With r²SCAN+rVV10, we obtain for a full inhibitor layer of (dimethylamino)trimethylsilane (bound by SiMe3(NMe2) → SiC5H14N* + ½ H2) on bare ruthenium(10-10) (0.92 nm² cell, 2.2 molecules per nm²) a mean length of the C-Ru bonds to the surface of 2.13 Å, a mean length of the N-Ru bonds to the surface of 2.24 Å, a mean Bader charge of a molecule's largest adsorbed fragment of -0.31 e and a change in the cell's dipole moment from the uninhibited surface (positive if its positive end points outward) of 0.74 e Å.
With r²SCAN+rVV10, we obtain for the reaction Ru(EtCp)2 → Ru(EtCp)* + EtCp* (Ru(EtCp)2 = bis(ethylcyclopentadienyl)ruthenium) on bare Cu(100) (1.01 nm² cell) (remark: this method missed its lab check on barriers; crowded by its periodic images) an activation barrier (from the adsorbed state) of 1.82 eV.
Calculations on the reaction Mo(cht)(CO)3 → Mo(cht)(CO)2* + CO* (Mo(cht)(CO)3 = tricarbonyl(cycloheptatriene)molybdenum) at a full inhibitor layer of butylphosphonic acid (bound by BuPO3H2 → PC4H10O3* + ½ H2; 5.4 per nm²) on bare tungsten(110) (1.48 nm² cell, gas at 10 Pa) with transition-state theory on rev-vdW-DF2//r²SCAN+rVV10 (remark: not checked against measurements; a structure isn't fully relaxed; from a constrained structure, not a true saddle; with estimated vibrations) yield a log10 of the rate constant of the reaction from the adsorbed state in s⁻¹ (250 °C) of -74.5.
Calculations on the reaction Ru(tmm)(CO)3 → Ru(tmm)(CO)2* + CO* (Ru(tmm)(CO)3 = tricarbonyl(trimethylenemethane)ruthenium) at a full inhibitor layer of (dimethylamino)dimethyl(octyl)silane (bound by SiMe2(nOct)(NMe2) → SiC12H28N* + ½ H2; 1.1 per nm²) on clean (100)-oriented TiN surface (1.78 nm² cell, gas at 10 Pa) with transition-state theory on r²SCAN+rVV10 (remark: not checked against measurements; from a constrained structure, not a true saddle; other bonds change too; the top may be a constrained point on the way into the layer; with estimated vibrations) yield a Arrhenius activation energy of the reaction from the adsorbed state (250 °C) of 0.87 eV, a log10 of the prefactor of the reaction from the adsorbed state in s⁻¹ (250 °C) of 11.3, a log10 of the rate constant of the reaction from the adsorbed state in s⁻¹ (250 °C) of 2.9, a log10 of the reverse rate constant in s⁻¹ (250 °C) of 1.4 and a log10 of the forward rate per site in s⁻¹, ignoring the reverse reaction (250 °C) of -6.0.
With transition-state theory on ωB97M-V//r²SCAN+rVV10, we obtain for the reaction O-H* + HfCl4 → O-HfCl3* + HCl at a full inhibitor layer of CF3C2H4SH (bound by CF3C2H4SH + OH* → C3H4SF3* + H2O; 3.3 per nm²), less one molecule per cell, on amorphous HfO2 surface with an OH density of 6.7 nm⁻² (1.19 nm² cell, gas at 10 Pa) (remark: not checked against measurements; one patch of a glass that a learned potential made; with estimated vibrations) a log10 of the net rate per site in s⁻¹, ignoring competing reactions (150 °C) of 1.8, a log10 of the net rate per site in s⁻¹, ignoring competing reactions (250 °C) of 3.7 and a log10 of the net rate per site in s⁻¹, ignoring competing reactions (350 °C) of 4.0.
With transition-state theory on ωB97M-V//r²SCAN+rVV10, we obtain for the reaction O-H* + Co(iPr-amd)2 → O-Co(iPr-amd)* + HiPr-amd (Co(iPr-amd)2 = bis(N,N'-diisopropylacetamidinato)cobalt) at a full inhibitor layer of (dimethylamino)trimethylsilane (bound by SiMe3(NMe2) + H* → SiC3H9* + C2H7N; 0.7 per nm²) on SiOCH, modeled as methylated amorphous SiO2 with 2.8 Si-CH3 and 1.4 OH per nm² (1.45 nm² cell, gas at 10 Pa) (remark: not checked against measurements; from a constrained structure, not a true saddle; its electronic state is in doubt; one patch of a glass that a learned potential made; the slab may have a lower form; with estimated vibrations) a log10 of the net rate per site in s⁻¹, ignoring competing reactions (150 °C) of -1.6, a log10 of the net rate per site in s⁻¹, ignoring competing reactions (250 °C) of -1.0 and a log10 of the net rate per site in s⁻¹, ignoring competing reactions (350 °C) of -0.9.
Calculations on Mo(CO)6 adsorbed on a full inhibitor layer of octylphosphonic acid (bound by OctPO3H2 + NH2* → PC8H18O3* + NH3; 4.3 per nm²), less one molecule per cell, on a-Si3N4 with an areal density of 4.3 per nm² for NH2 and 4.3 per nm² for NH (1.16 nm² cell) with ωB97M-V//r²SCAN+rVV10 (remark: not checked against measurements; one patch of a glass that a learned potential made; the reference layer relaxed to a lower form; the slab has a lower form) yield a molecular adsorption energy (negative if bound) of -0.54 eV.